Simulation summary

| crystal | case | functional | mean linear thermal expansion from 300 K to 600 K in dynamics under a universal potential [10⁻⁶/K] |
|---|---|---|---|
| B32 LiCd | temperature: 600 | PET-MAD, by classical dynamics | 33.2 |